First-principles data

Q: What does r²SCAN give for θ-Al2Cu?
A: The density of states within about 0.4 eV of the Fermi level is 0.329 states/eV per atom.

Q: What does optB88-vdW give for the point defect Vac_Rh^{×} in Ba3Rh2BiO9 [P-3m1] (30-atom cell, from the pure elements) (remark: doubtful: it includes the strain energy of another functional's geometry)?
A: The formation energy is 4.1 eV.